## α-quartz SiO2 (P3221), interstitial H next to interstitial O, charge +1, C1 symmetry, local vibrational mode: the 2nd highest of 3, a bend or wag of H across its bond to O
r2SCAN meta-GGA results
harmonic wavenumber: 1508 cm-1
harmonic wavenumber (¹⁸O in place of ¹⁶O at the defect's O): 1505 cm-1
harmonic wavenumber (¹⁸O in place of ¹⁶O at an O 1.46 Å from the defect's O): 1506 cm-1

## gaseous RuCl2(CO), name: carbonyldichlororuthenium
CCSD(T)//ωB97X-D3(BJ) results
remark: not checked against measurements; a ground state's spin is unsure
adiabatic ionization energy: 9.24 eV

## Ba3Ir4Ge16 (I4/mmm), r2SCAN structure
HSE06 hybrid DFT results
mean Fermi velocity: 4.41 ×10⁵ m/s

## P substituting for Al at the coincidence interface of Al3Sc(111) with two sheets of graphene, one solute atom per 0.87 nm², matched at 3:16 surface cells, rotated by 30°, graphene strained by 1.8% and 1.8%
r2SCAN+rVV10 results
remark: not checked against measurements; an idealized interface, with no sites tried inside the graphene
free-surface segregation energy from a substitutional site in bulk Al3Sc (negative if bound) (solute on the Al3Sc fracture surface): -1.19 eV

## amorphous In-Ga oxide (In:Ga = 1:2), In atom (neighbours O at 2.08, 2.09, 2.23, 2.28, 2.30 and 2.38 Å; nearest metal In at 3.03 Å; 4.56 Å from the defect) at an O vacancy (charge +1; the missing O was bonded to 2 In and 1 Ga; nearest metals Ga at 1.9 Å, In at 2.7 Å, Ga at 3.0 Å, Ga at 3.2 Å and In at 3.2 Å)
HSE06 on r2SCAN geometries results
remark: not checked against measurements; a learned potential made the glass; it may ionize in a larger cell; this method's Ga and In couplings were 30 to 70% too small in two measured radicals; the isotropic part lacks core polarization; this form is never the stable one in HSE06
isotropic ¹¹⁵In hyperfine coupling: 75.5 MHz
principal ¹¹⁵In hyperfine value (smallest in size): 74.7 MHz
principal ¹¹⁵In hyperfine value (middle in size): 75.0 MHz
principal ¹¹⁵In hyperfine value (largest in size): 76.7 MHz

## amorphous HfO2 with 6.7×10¹⁴ OH/cm², reaction O-[C3H9Si]* + HfCpCl3 → O-Hf(C5H5)Cl2* + [C3H9Si]Cl (HfCpCl3 = trichloro(cyclopentadienyl)hafnium) at a full inhibitor layer of (dimethylamino)trimethylsilane (bound by SiMe3(NMe2) + H* → SiC3H9* + C2H7N; 2.5 per nm²), less one molecule per cell,, 1.19 nm² cell, gas at 10 Pa
transition-state theory on rev-vdW-DF2//r2SCAN+rVV10 results
remark: not checked against measurements; one patch of a glass that a learned potential made; with estimated vibrations
log10 of the rate constant of the reaction from the adsorbed state in s⁻¹ (250 °C): -7.0

## gas-phase dissociation SeHPh → SePh + H
CCSD(T)//ωB97X-D3(BJ) results
remark: not checked against measurements
bond dissociation energy at 0 K: 3.07 eV

## thermal ALD of Ru on Ru(0001) from Ru(cymene)(tmm), then O3, then H2, doses: 10 Pa for 2 s then 100 Pa for 10 s then 100 Pa for 10 s, with 5 s purges, cymene: p-cymene, tmm: trimethylenemethane
a mean-field microkinetic model on r2SCAN+rVV10//rev-vdW-DF2 (worse than guessing on published processes) results
remark: this model missed its lab check; the model has no sink for the precursor's carbon, so any that stays limits growth; no growth of Ru, with solid RuO2 favoured; that may be false, as this functional puts deposition too far uphill
net Ru growth per cycle (100 °C): 0.00 atoms/nm²

## free-standing (111) slab of polar orthorhombic (Pca21) Hf0.5Zr0.5O2 with 5 cation layers, polar axis c, Hf and Zr in alternate planes, with 1 × (F⁻ added on the positive face and H⁺ added on the negative face) per 45 Å² cell
r2SCAN+rVV10 results
remark: not checked against measurements; sensitive to the arrangement of H
vacuum level at the polarization's positive face minus that at its negative face: 1.19 eV
change in ionisation energy from the bare film (from the bulk band edge, mean of both faces): -0.29 eV

## free-standing TiO2 in the rutile structure (P42/mnm, (100) slab, thickness = 6 cation layers), 2×2 cell, with 3 × (O replaced by NH) on each face per 54 Å² cell
LDA on r2SCAN+rVV10 geometries results
remark: not checked against measurements; these methods wrongly put other TiO2 phases below rutile
energy relative to the bulk rutile (P42/mnm) phase and free NH3 and H2O at 0 K: 549.6 meV per cation

## bare (0001)-oriented β-Si3N4 surface, surface N atom (bonded to 2 Si, and to Si of the adsorbate; 0.2 Å below the adsorbate-free surface's top heavy atom) beside reacted SiH2Cl2 (split into ClH2Si (on N and Si) and Cl (on Si)), coverage 0.67 per nm²
r2SCAN+rVV10 results
remark: the surface is metastable, as it has a lower form; other products may be lower
shortest bond length N-Si: 1.74 Å
longest bond length N-Si: 1.76 Å
bond length N-Si (to the adsorbate): 1.71 Å

## the gas-phase dissociative ionization e⁻ + Rh(C5Me5)(CO)2 → Rh(CO)2⁺ + C5Me5 + 2 e⁻
PBE0-D3(BJ)//ωB97X-D3(BJ) results
remark: not checked against measurements; a ground state's spin is unsure
thermochemical threshold energy at 0 K: 11.45 eV

## porous organosilicate glass (SiCOH) with two methyl groups to three Si (modelled as Si27C18O45H54), reaction Si-O + HCl → Si-Cl + H-O of one molecule with one Si-O bond, at one 1.64 Å bond picked for a low transition state, with the attacked Si bonded to 3 O and 1 C, and the leaving O to 2 Si at an angle of 133° to the bond
rev-vdW-DF2 on r2SCAN+rVV10 geometries results
remark: not checked against measurements; the glass is a bond-switching model
energy of the molecule beside the bond before it reacts (relative to the free gas and the empty glass): -0.40 eV

## an isolated pair of neutral Se and Hg atoms, lowest electronic state found, head-on collision, by centre-of-mass energy
scalar-relativistic CCSD(T) results
remark: not checked against measurements
distance of closest approach (at 1000 eV): 0.698 Å
distance of closest approach (at 3000 eV): 0.511 Å

## a-InGaZnO4 (low density, 5.53 g/cc), Zn atom (bonded to 4 O; 3.56 Å from the defect) at interstitial H (charge -1; as H on metal; nearest metals Ga at 1.5 Å, Ga at 2.5 Å, Ga at 2.6 Å, Zn at 3.2 Å and Ga at 3.4 Å)
r2SCAN meta-GGA results
remark: not checked against measurements; a learned potential made the glass; usually not the lowest form at this charge; includes a lasting rearrangement of the glass; without the cell's charged background, about 0.2 eV higher per unit of positive charge; with the core hole its sign may differ
initial-state Zn 1s binding-energy shift (relative to its element's mean in the defect-free film): -0.25 eV
initial-state Zn 1s binding-energy shift (relative to the same atom without the defect): -0.29 eV

## bimolecular oxidative-addition reaction between Ru(C6H6)(g) and SiH2Cl2(g) producing RuH(SiHCl2)(C6H6)(g)
ωB97X-V results
Hirshfeld charge on the Ru in the first reactant: 0.20 e